Calculated properties

r2SCAN gives hexagonal GaNiTa in P-62m, hexagonal (-2% (0001) biaxial strain) a lattice strain Δd/d$_{0}$ of the (0001) planes of 2.539 %.
r2SCAN gives tetragonal NiPt$_{9}$Ta$_{2}$ in P4/mmm, tetragonal a net magnetic moment μ of 0.12 μB per atom.